Be1 Se2 Zn1 (space group Cm) (uniaxially strained by +1.6% along [010]) was studied in HSE06, where its longest Be bond length in the first coordination shell equals 2.297 Å and its average lateral strain equals -0.385 %.

Be3 Cd5 S7 Te1 (space group Cm) (uniaxially strained by -3% along [010]) was studied in HSE06, where its longest Be bond length in the first coordination shell equals 2.390 Å and its average lateral strain equals 0.833 %.

Be2 Hg1 Se3 Te1 Zn1 (space group Cm) (biaxial ε∥ = +0.8%, (001) plane) was studied in r²SCAN, where its longest Be bond length in the first coordination shell equals 2.510 Å and its lattice strain perpendicular to the (001) planes equals -0.722 %.